Computed values

rutile TiO2 (P42/mnm), interstitial H next to interstitial H, charge 0, spin 1, about C1 symmetry, nucleus: Ti with 6 O at 1.99 to 2.04 Å, 5.46 Å from the atom with the most spin by HSE06 (remark: hardly checked against measurements for such a metal; much of the isotropic part may be the PAW potential's error; the orbital term is left out, and may be large) → ⁴⁷Ti isotropic hyperfine coupling constant 14.7 MHz